DFT results

Task: estimate the r2SCAN+rVV10 result for the band of the antisymmetric Sn-H stretch of SnH2 bonded to Ge (one mode per cell) at the reacting site after the step SnH4(g) → SnH3* + H* (at neighbouring atoms of two dimers in one row (bare Si and bare Ge)) on clean Si(001)-2×1 (2.4 nm² cell) (remark: the product may have lower forms).
Answer: mean bond length ⟨r⟩ of the stretching bonds 1.717 Å and Cartesian IFC between the bonded atoms in the bond direction 12.7 eV/Å²

Task: estimate the DFT (PBEsol) result for the band of the Ge-S stretch of SH bonded to Ge and Hf (one mode per cell) at the reacting site after the step S-H* + HfCl4 → S-HfCl3* + HCl on Ge(100)-(2×1):H,SH (one of each per dimer, SH at the same end of every dimer in a row) (1.3 nm² surface cell) (remark: the product may have lower forms).
Answer: mean bond length ⟨r⟩ of the stretching bonds 2.333 Å

Task: estimate the rev-vdW-DF2 result for the band of the Si-O stretch of OH bonded to Si (mixed with the bend of OH bonded to Si; motion of the slab's own bonds; the higher in wavenumber of 2 such; 6 modes per cell) at the reacting site before the step O-HfCl3* + Me2NNH2 → O-HfCl2(NHNMe2)* + HCl (earlier: HfCl4 binds at O-H and loses Cl as HCl) on α-cristobalite SiO2(101) with 4.9 single silanols per nm² (1.6 nm² cell).
Answer: mean bond length ⟨r⟩ of the stretching bonds 1.639 Å

Task: estimate the DFT (PBEsol) result for the band of the O-H stretch of OH bonded to Hf (one mode per cell) at the reacting site before the step OH* + MeSO3H → O3SMe* + H2O on hydroxylated monoclinic HfO2(-111), with 2.3 terminal OH and 2.3 bridging OH per nm² (1.3 nm² cell).
Answer: mean bond length ⟨r⟩ of the stretching bonds 0.972 Å

Task: estimate the r2SCAN+rVV10 result for the band of the O-H stretch of weakly hydrogen-bonded OH bonded to Ga (one mode per cell) at the reacting site before the step O-H* + AlMe3 → O-AlMe2* + CH4 on amorphous InGaZnO4 surface with 6.9 OH groups per nm² (1.2 nm² surface cell) (remark: one small patch, and a learned potential made the glass).
Answer: mean bond length ⟨r⟩ of the stretching bonds 0.969 Å, Cartesian IFC between the bonded atoms in the bond direction 47.1 eV/Å² and H···O hydrogen bond distance 2.21 Å

Q: What does DFT (PBEsol) give for the band of the Mo-Cl stretch of Cl bonded to Mo (one mode per cell) at the reacting site after the step MoO2Cl2 → MoO2Cl* + Cl* on bare nickel (111) substrate (0.8 nm² surface cell) (remark: the product may have lower forms)?
A: The mean bond length ⟨r⟩ of the stretching bonds is 2.257 Å.

Task: estimate the r2SCAN+rVV10 result for the band of the symmetric Ru-N stretch of N bonded to two C and two Ru (mixed with the motion of the slab's own bonds; one mode per cell) at the reacting site after the step SiMe3* → SiMe2* + Me* (earlier: SiMe3(NMe2) dissociates at its bond to NMe2) on bare Ru(0001) (1.0 nm² cell) (remark: the product may have lower forms).
Answer: mean bond length ⟨r⟩ of the stretching bonds 2.142 Å, Cartesian IFC between the bonded atoms in the bond direction 5.2 eV/Å² and share of the assigned vibration in the band 37 %

Task: estimate the r2SCAN+rVV10 result for the band of the N-H stretch of hydrogen-bonded NH2 bonded to Al (one mode per cell) at the reacting site before the step N-H* + N-Hf(NH2)3* → (N)2Hf(NH2)2* + NH3 (earlier: HfCl4 binds at N-H and loses Cl as HCl, then NH3 replaces the grafted group's Cl with NH2, releasing HCl (three times)) on AlN(10-10) surface with each top-layer Al capped by one NH2 and each top-layer N by one H (0.9 nm² surface cell).
Answer: mean bond length ⟨r⟩ of the stretching bonds 1.020 Å, Cartesian IFC between the bonded atoms in the bond direction 38.3 eV/Å² and H···N hydrogen bond distance 2.16 Å

Q: What does DFT (PBEsol) give for the band of the symmetric Si-Cl stretch of Cl bonded to Si (mixed with the skeletal bend at SiH bonded to two Cl and N; one mode per cell) at the reacting site after the step N-H* + SiHCl3 → N-SiHCl2* + HCl on β-Si3N4(0001) with 6.0 NH2/nm² and 6.0 NH/nm² (1.5 nm² surface cell) (remark: the product may have lower forms)?
A: The mean bond length ⟨r⟩ of the stretching bonds is 2.074 Å.

Task: estimate the rev-vdW-DF2 result for the band of the O-H stretch of hydrogen-bonded OH bonded to two Al and Hf (2 modes per cell) at the reacting site after the step O-H* + HfBr4 → O-HfBr3* + HBr on hydroxylated α-Al2O3(0001), with 15.3 bridging OH per nm² (1.4 nm² cell) (remark: the product may have lower forms).
Answer: mean bond length ⟨r⟩ of the stretching bonds 1.000 Å

Task: estimate the rev-vdW-DF2 result for the band of the symmetric C-H stretch of CH2 bonded to C and Ir (one mode per cell) at the reacting site after the step Ru(EtCp)2 → C14H17Ru* + H* (Ru(EtCp)2 dissociates at a C-H bond of an ethyl's CH3) on bare Ir(111) (1.0 nm² cell) (remark: the product may have lower forms).
Answer: mean bond length ⟨r⟩ of the stretching bonds 1.105 Å

Task: estimate the DFT (PBEsol) result for the band of the Ta-Cl stretch of Cl bonded to Mo and Ta (mixed with the symmetric Mo-Cl stretch of Cl bonded to three Mo; one mode per cell) at the reacting site after the step TaCl5 → TaCl4* + Cl* on bare molybdenum (110) substrate (1.1 nm² surface cell) (remark: the product may have lower forms).
Answer: mean bond length ⟨r⟩ of the stretching bonds 2.409 Å